Computed values

Formula & Space group & Case & Method & Remark & Result \\
\hline
Ga$_2$AlPSb$_2$ & P3m1, #156 & - & r2SCAN & - & density of states N(E) averaged over approximately E$_F$ ± 0.2 eV 0.027 states/eV per atom \\
V$_2$W & I4/mmm, #139 & - & LDA & - & density of states N(E) averaged over approximately E$_F$ ± 0.2 eV 1.096 states/eV per atom; mean Fermi speed 4.498 10⁵ m/s \\
MgHf$_2$Au$_3$ & P4/mmm, #123 & - & PBEsol & - & density of states N(E) averaged over approximately E$_F$ ± 0.2 eV 0.748 states/eV per atom \\
IrPdCuAl & F$\bar{4}$3m, #216 & under uniaxial strain of +0.5% in the [110] direction & LAK & - & density of states N(E) averaged over approximately E$_F$ ± 0.2 eV 0.355 states/eV per atom; mean Fermi speed 5.813 10⁵ m/s \\
Hf$_4$RhZn & P4/mmm, #123 & - & TM & - & density of states N(E) averaged over approximately E$_F$ ± 0.2 eV 0.607 states/eV per atom \\
Ta2Si3C4Ge & I-4m2 & -4.5% biaxial strain in the (110) plane, other dimensions held & MS-PBEl & - & density of states N(E) averaged over approximately E$_F$ ± 0.2 eV 0.508 states/eV per atom; total energy per atom referenced to zero strain 71.63 meV per atom; average in-plane normal stress (+ tensile, − compressive) -20.32 GPa \\
Ag$_5$In & P$\bar{6}$m2, #187 & - & HSE06 & - & density of states N(E) averaged over approximately E$_F$ ± 0.2 eV 0.245 states/eV per atom \\
BaSb$_2$O$_6$ & P4/mmm, #123 & +2% biaxial (001) strain at constant perpendicular cell length & PBEsol & - & density of states N(E) averaged over approximately E$_F$ ± 0.2 eV 0.277 states/eV per atom; total energy per atom referenced to zero strain 11.78 meV per atom; average in-plane normal stress (+ tensile, − compressive) 6.257 GPa \\
IrAl5 & Pmmm & +2.4% biaxial strain in the (010) plane, other dimensions held & HISS & - & density of states N(E) averaged over approximately E$_F$ ± 0.2 eV 0.302 states/eV per atom; total energy per atom referenced to zero strain 15.08 meV per atom; average in-plane normal stress (+ tensile, − compressive) 6.482 GPa \\
1T-TiSe$_2$ & - & - & rVV10 & - & density of states N(E) averaged over approximately E$_F$ ± 0.2 eV 0.347 states/eV per atom; mean Fermi speed 3.359 10⁵ m/s \\
CrRh$_4$ & I4/m, #87 & under uniaxial strain of -0.5% in the [100] direction & r²SCAN+rVV10 & - & density of states N(E) averaged over approximately E$_F$ ± 0.2 eV 0.944 states/eV per atom; near-E$_F$ spin polarization 24.80 %; maximum local spin moment 2.825 μ_B \\
TaAu & P4/mmm, #123 & - & PBEsol & - & density of states N(E) averaged over approximately E$_F$ ± 0.2 eV 0.689 states/eV per atom; mean Fermi speed 6.164 10⁵ m/s; Drude plasma energy ħω_p averaged over directions 6.885 eV; unscreened plasma energy in the basal plane 7.594 eV; unscreened plasma frequency along c 5.181 eV; ⟨ρλ⟩ (orientational average) 7.457 10⁻¹⁶ Ω m² \\
Mo$_3$Ag & Pm$\bar{3}$n, #223 & - & WC & - & density of states N(E) averaged over approximately E$_F$ ± 0.2 eV 0.738 states/eV per atom \\
V$_3$MoRu$_2$ & P4/mmm, #123 & - & LDA & - & density of states N(E) averaged over approximately E$_F$ ± 0.2 eV 0.941 states/eV per atom \\
PbGeTe4 & I422 & +0.5% biaxial strain in the (001) plane & LDA+SOC & - & density of states N(E) averaged over approximately E$_F$ ± 0.2 eV 0.213 states/eV per atom \\
HfVN2 & Pmmn & on the lattice of HfTiN2 & r2SCAN & - & density of states N(E) averaged over approximately E$_F$ ± 0.2 eV 0.553 states/eV per atom \\
ScWO4 & Cmmm & - & PBEsol & doubtful & density of states N(E) averaged over approximately E$_F$ ± 0.2 eV 0.338 states/eV per atom \\
FeCoNi$_2$ & P4/mmm, #123 & +2% biaxial (001) strain at constant perpendicular cell length & OFR2 & - & density of states N(E) averaged over approximately E$_F$ ± 0.2 eV 0.600 states/eV per atom; mean Fermi speed 3.805 10⁵ m/s; near-E$_F$ spin polarization -49.73 %; maximum local spin moment 2.847 μ_B; total energy per atom referenced to zero strain 11.44 meV per atom; average in-plane normal stress (+ tensile, − compressive) 8.985 GPa \\
TaAgGa2 & P4/mmm & - & HSE06 & - & density of states N(E) averaged over approximately E$_F$ ± 0.2 eV 0.223 states/eV per atom; isotropic shear modulus μ (Hill approximation) 62.12 GPa; polycrystalline Young's modulus (Hill) 162.8 GPa; elastic modulus C$_{11}$ 215.3 GPa; elastic modulus C$_{12}$ 111.2 GPa; elastic modulus C$_{13}$ 102.5 GPa \\
In$_2$Ga$_2$N$_3$Sb & R3m, #160 & - & r²SCAN+SOC & - & density of states N(E) averaged over approximately E$_F$ ± 0.2 eV 0.112 states/eV per atom \\
LaYAuGe & Amm2, #38 & - & mBEEF & - & density of states N(E) averaged over approximately E$_F$ ± 0.2 eV 0.597 states/eV per atom; mean Fermi speed 2.978 10⁵ m/s \\
ordered Sn$_{0.25}$Ge$_{0.75}$ & R3m, #160 & - & vdW-DF2 & - & density of states N(E) averaged over approximately E$_F$ ± 0.2 eV 0.148 states/eV per atom \\
HfPdNi$_2$Ge$_2$ & P4mm, #99 & - & PBEsol & - & density of states N(E) averaged over approximately E$_F$ ± 0.2 eV 1.033 states/eV per atom; isotropic shear modulus μ (Hill approximation) 32.99 GPa; polycrystalline Young's modulus (Hill) 92.77 GPa; elastic modulus C$_{11}$ 196.1 GPa; elastic modulus C$_{12}$ 127.2 GPa; elastic modulus C$_{13}$ 155.4 GPa \\
TaRu$_2$Si & P4/mmm, #123 & - & HSE06 & - & density of states N(E) averaged over approximately E$_F$ ± 0.2 eV 0.532 states/eV per atom; mean Fermi speed 5.161 10⁵ m/s \\
Ga$_3$AlN$_3$Sb & Cm, #8 & -2.4% biaxial strain parallel to (001) & r2SCAN & - & density of states N(E) averaged over approximately E$_F$ ± 0.2 eV 0.043 states/eV per atom; total energy per atom referenced to zero strain 9.754 meV per atom; average in-plane normal stress (+ tensile, − compressive) -4.587 GPa \\
Ti3Ir2In3 & P-62m & - & HSE06 & - & density of states N(E) averaged over approximately E$_F$ ± 0.2 eV 0.173 states/eV per atom \\
TiWGe2Si2 & C2 & - & LDA (VWN) & - & density of states N(E) averaged over approximately E$_F$ ± 0.2 eV 0.358 states/eV per atom \\
HfZrAuAg & P4mm, #99 & - & HSE06 & - & density of states N(E) averaged over approximately E$_F$ ± 0.2 eV 0.430 states/eV per atom; mean Fermi speed 5.352 10⁵ m/s \\
NiSi & Immm, #71 & - & PBEsol & - & density of states N(E) averaged over approximately E$_F$ ± 0.2 eV 0.512 states/eV per atom; mean Fermi speed 4.364 10⁵ m/s \\
CaAu$_5$ & P6/mmm, #191 & - & PBEsol & - & density of states N(E) averaged over approximately E$_F$ ± 0.2 eV 0.312 states/eV per atom; Drude plasma energy ħω_p averaged over directions 6.092 eV; unscreened plasma energy in the basal plane 5.109 eV; unscreened plasma frequency along c 7.690 eV; ⟨ρλ⟩ (orientational average) 13.11 10⁻¹⁶ Ω m²; in-plane ρλ product 17.28 10⁻¹⁶ Ω m² \\
Li2AuIn & F-43m & - & PBEsol & - & density of states N(E) averaged over approximately E$_F$ ± 0.2 eV 0.303 states/eV per atom; mean Fermi speed 10.62 10⁵ m/s; Drude plasma energy ħω_p averaged over directions 7.466 eV; ⟨ρλ⟩ (orientational average) 9.716 10⁻¹⁶ Ω m² \\
Ca$_2$Bi$_3$ & Immm, #71 & - & PBEsol & - & density of states N(E) averaged over approximately E$_F$ ± 0.2 eV 0.442 states/eV per atom; isotropic shear modulus μ (Hill approximation) 13.47 GPa; polycrystalline Young's modulus (Hill) 36.47 GPa; Poisson's ratio (Voigt–Reuss–Hill average) 0.354; polycrystalline longitudinal sound velocity 2.818 km s⁻¹; transverse acoustic velocity v$_T$ in polycrystalline form 1.340 km s⁻¹ \\